Computed values

Task: estimate the DFT-PBEsol result for RuCo2Ni (Cm).
Answer: shortest Co–X distance (X in the first shell) 2.460 Å and maximum distance from Co to its first-shell neighbors 2.557 Å

Task: estimate the DFT-r2SCAN result for CoIrPt4Al8 (C2/m).
Answer: shortest Co–X distance (X in the first shell) 2.558 Å and maximum distance from Co to its first-shell neighbors 2.942 Å